First-principles data

- BaPbF4 in P4/nmm: rev-vdW-DF2 formation energy from the elements -3.17 eV/atom
- BaCaTi2O6 in P4/mmm, tetragonal: MACE-MPA-0+D3(BJ) (machine-learned potential) formation energy from the elements -3.32 eV/atom
- cubic V<sub>3</sub>Sb<sub>7</sub> in Im-3m, No. 229: DFT-LDA formation energy from the elements -0.04 eV/atom
- In10P8SbAs in Pm: DFT (PBE) formation energy from the elements -0.20 eV/atom
- tetragonal WAs in I4<sub>1</sub>md, No. 109: DFT (PBEsol) formation energy from the elements 0.11 eV/atom
- rhombohedral Al<sub>3</sub>Ga<sub>4</sub>As<sub>7</sub> in R3m, No. 160: DFT (PBEsol) formation energy from the elements -0.36 eV/atom
- orthorhombic HfGe<sub>2</sub>SiO<sub>8</sub> in Pmmm, No. 47: DFT (PBEsol) (remark: doubtful: it includes the strain energy of another functional's geometry) formation energy from the elements -2.32 eV/atom
- tetragonal TiZrSr<sub>2</sub>O<sub>6</sub> in I4/m, No. 87: MACE-MPA-0 (machine-learned potential) formation energy from the elements -3.33 eV/atom